crystal  space group  case  method  remark  VBM depth below vacuum [eV]
(001)-oriented NiTi2O5 surface  Cmcm, orthorhombic  slab thickness = 4.9 Å  PBEsol  -  4.46
(010)-oriented CsPdBr3 surface  C2/m, monoclinic  slab thickness = 16.1 Å  PBEsol  -  6.07
GeS2  Fdd2  (100) surface, 9.2 Å film  WC  -  5.45
(11-20)-oriented HgGe2S2 surface  R-3m, rhombohedral  slab thickness = 3.6 Å  r2SCAN  -  5.30
LaH2I  R-3m, rhombohedral  sheet, thickness 1 layer  rVV10  -  6.24
(010)-oriented Cd4HgS4Te surface  Cm, monoclinic  slab thickness = 6.3 Å  HSE06  -  6.12
BaFeO6I  P312  (11-20) surface, 7.9 Å film  r2SCAN+rVV10  not the ground state  6.20
AsNbO4  P-1  sheet, 2 layers  LDA  -  6.50